monoclinic zirconia, pair made of a Cl-on-O substitution and a C-on-O substitution (ClO–CO), +3 charge state, on the oxygen site with 3 zirconium neighbors between 2.05 and 2.16 Å | r2SCAN meta-GGA | Bader atomic charge at a single Zr site (distance to defect centre: 1.9 Å): 2.53 e | Bader atomic charge at a single Zr site (distance to defect centre: 2.3 Å): 2.59 e | mean Bader charge per atom for 2 O atoms lying 2.4 Å from the defect center: -1.28 e | Bader atomic charge at a single Zr site (distance to defect centre: 2.6 Å): 2.56 e | Bader atomic charge at a single O site (distance to defect centre: 2.6 Å): -1.33 e | q_Bader(O) at 2.9 Å from the defect centre (mean of 2 atoms, lower-valued of 2 distinct sets there): -1.33 e
an extra Zr atom in amorphous MoN, relaxed from the largest voids, mean over sites | r2SCAN meta-GGA (remark: a learned potential made the glass) | QB(Zr), relaxed site: 2.11 e | VB(Zr), relaxed site: 11.2 Å^3 | magnetic moment of Zr at rest (not at a saddle point): 0 Bohr magnetons | separation of the zirconium atom from its closest neighbor in the relaxed state: 2.12 Å